DFT results

According to PBEsol, MgTiF₆ (Fm3̄m, #225) (remark: doubtful) has an electron effective mass m* of 5.79 m₀.